DFT results

| Compound | System | Functional | Remark | Shortest edge of the pseudocubic cell [Å] | Middle edge of the pseudocubic cell [Å] | Longest edge of the pseudocubic cell [Å] |
|---|---|---|---|---|---|---|
| vacancy-compensated Y-doped HfO2 in the antipolar Pbca structure, 12.5% Y on cation sites, 3.12% V_O on O sites | in-plane lattice fixed to the polar phase's (001) plane at +2% biaxial strain, most stable orientation of this phase, one Hf28Y4O62 special quasirandom structure | LDA | not checked against measurements | 4.935 | 5.117 | 5.291 |